Simulation summary

At the r²SCAN+U+rVV10 level, Rb3NaV2Cl9 (C2/m, no. 12) shows a volume of 25.2 Å³ per atom.